{"formula": "monoclinic H₄CoO₂Cl₂", "sg": "C2/m", "case": "cobalt-site iron, 1 in every 4 substituted", "xc": "r2SCAN", "net spin moment of the cell [μB]": 13, "largest spin moment on one atom [μB]": 3.629}